Simulation summary

Task: estimate the r²SCAN+rVV10 result for bcc Na(110)/orthorhombic MoP2(111), fit 4.
Answer: work of separation 1.35 J/m², shortest distance across 2.78 Å and contact potential -1.90 eV